When a Mg-for-Si substitution in beta-silicon nitride in P6₃/m, no. 176 (charge 0, spin 1, about Cs symmetry, nucleus: N with 2 Si at 1.73 to 1.74 Å and 1 Mg at 1.98 Å, with the most spin) is calculated with r2SCAN on HSE06 geometries, the quadrupole coupling eQVzz/h of ¹⁴N is 4.42 MHz and the net spin on the atom (in its Voronoi cell) is 0.677 electrons.